{"formula": "Ca3At4I2", "sg": "P-1", "xc": "r2SCAN+D3(BJ)", "remark": "doubtful", "me* [m_e]": 0.71}
{"formula": "Ca4AsS2Cl", "sg": "I4/mmm", "xc": "vdW-DF", "remark": "doubtful", "me* [m_e]": 0.47}
{"formula": "GaAlAu2S4", "sg": "I-4", "xc": "WC", "me* [m_e]": 0.10}
{"formula": "GaInZnSe4", "sg": "I-4", "xc": "DFT (PBEsol)", "me* [m_e]": 0.11}
{"formula": "Ga4AsPSb2", "sg": "I-4", "xc": "DFT (PBEsol)", "me* [m_e]": 0.03}
{"formula": "Al3NP2", "sg": "C222", "xc": "HSE06 hybrid DFT", "me* [m_e]": 0.25}
{"formula": "RbAgZrF6", "sg": "P312", "xc": "r2SCAN meta-GGA", "me* [m_e]": 0.73}
{"formula": "Ba3SiO", "sg": "Imma", "xc": "HISS+SOC", "me* [m_e]": 0.19}
{"formula": "Mg2HgZn3Te6", "sg": "P3m1", "xc": "DFT (PBEsol)", "me* [m_e]": 0.08}
{"formula": "Sn3Pb2MgTe6", "sg": "C2/m", "xc": "DFT-LDA", "me* [m_e]": 0.18}
{"formula": "SnCs2BrI3", "sg": "Immm", "xc": "r2SCAN+D3(BJ)-ATM", "me* [m_e]": 0.14}
{"formula": "CdAg2SiSSe3", "sg": "Cm", "xc": "r2SCAN+rVV10", "me* [m_e]": 0.14}
{"formula": "LuAt3", "sg": "Cmcm", "xc": "r2SCAN+D3(BJ)", "me* [m_e]": 0.56}
{"formula": "AlScY4N6", "sg": "C2/m", "xc": "DFT (PBEsol)", "remark": "doubtful: the gap is so narrow that the bands may be inverted", "me* [m_e]": 0.21}
{"formula": "Al4MgAs4Se", "sg": "R3m", "xc": "TASK", "me* [m_e]": 0.34}
{"formula": "Ba5Sb2OSe", "sg": "P4/mmm", "xc": "DFT (PBEsol)", "me* [m_e]": 0.19}